Computed values

| formula | symmetry | system | experiment | functional | remark | calculated band gap [eV] |
|---|---|---|---|---|---|---|
| Pb6Se5Te(010) surface | C2/m, monoclinic | 19.6 Å slab | - | r²SCAN | - | 0.6 |
| YCo2Ge2(100) surface | I4/mmm, tetragonal | 7.8 Å slab | - | HSE06 | - | 0.0 |
| YGa3Al2(11-20) surface | P-3m1, trigonal | 6.8 Å slab | - | r2SCAN+SOC | - | 0.0 |
| V2SeS3H2 | Pm, monoclinic | - | - | PBEsol+DMFT | - | 0.8 |
| Sr4Te3 | R-3m, rhombohedral | - | - | GGA-PBEsol | - | 0.0 |
| Li2CdSb(110) surface | Fm-3m, cubic | 7.1 Å slab | - | MS-PBEl | - | 0.0 |
| Pb5Se2Te3 | Immm, orthorhombic | - | - | GGA-PBEsol | - | 0.4 |
| Ti3Ru2Pt | P4/mmm | (110) surface, 6.6 Å film | - | HSE06 | - | 0.0 |
| FeF2(110) surface | C2/m, monoclinic | 3.7 Å slab | - | HISS | not the ground state | 2.2 |
| Si2C(110) surface | I4_1/amd, tetragonal | 8.0 Å slab | - | BLYP | - | 0.0 |
| half-Heusler ZrRuSb(110) surface | - | 11.1 Å slab | - | GGA-PBEsol | - | 0.0 |
| In2Ga3Sb5(100) surface | I-4m2, tetragonal | 4.4 Å slab | bulk Ga0.6In0.4Sb (alloy, F-43m): band gap = 0.4 eV (polycrystal, 300 K, electrical and optical) | GGA-PBEsol | - | 0.7 |
| thortveitite-type Ca2As2O7 | C2/m | (110) surface, 11.1 Å film | - | GGA-PBEsol | doubtful: the cells may differ in a second way, such as a distortion that only some of them made, so their differences needn't come from the stated change | 3.7 |
| LaCu2P2(10-11) surface | P-3m1, trigonal | 12.1 Å slab | - | r²SCAN | - | 0.0 |
| Mn2Ag2AlS6(010) surface | C2/m, monoclinic | 10.1 Å slab | - | r²SCAN | - | 0.2 |
| Ti2Nb2CN3 | P4mm | (110) surface, 8.7 Å film | - | r2SCAN+rVV10 | - | 0.0 |
| SrCuAs(11-20) surface | P6_3/mmc, hexagonal | 8.4 Å slab | - | HSE06 | - | 1.1 |
| Zr2Ti2CrN5 | I4mm, tetragonal | - | - | HSE06 | not the ground state | 0.0 |
| MgAg2GeTe4(100) surface | I-42m, tetragonal | 9.5 Å slab | - | HSE06 | - | 0.9 |
| SnSe3(100) surface | P2_1/m, monoclinic | 16.8 Å slab | - | HSE06 | doubtful: the gap is so narrow that the bands may be crossed or inverted | 0.1 |
| YCu2Zn | Pnma, orthorhombic | - | - | MVS | - | 0.0 |
| Pt5Cu | Cmmm, orthorhombic | - | - | GGA-PBEsol | - | 0.0 |
| MoIr5 | C2/m | - | - | N12 | - | 0.0 |
| Sc4BiTe2Se | I4/mmm, tetragonal | - | - | MS0 | - | 0.0 |